| Formula | Space group | Method | Result |
|---|---|---|---|
| SrO$_{3}$ | Aea2 | HSE06 | calculated direct gap E$_{g}$^dir 4.48 eV |
| Ra$_{4}$TiO$_{6}$ | I4/mmm | HSE06 | calculated direct gap E$_{g}$^dir 3.20 eV |
| MnGaO$_{3}$ | C2/m | HSE06 | calculated direct gap E$_{g}$^dir 2.90 eV; ρ 5.18 g/cm³; decomposition energy (negative if stable) 19 meV atom⁻¹ |
| Cd4(NO3)F7 | Cm | HSE06+D3 | calculated direct gap E$_{g}$^dir 4.33 eV; calculated energy gap including spin-orbit interaction 4.33 eV; ρ 5.64 g/cm³; decomposition energy (negative if stable) 51 meV atom⁻¹ |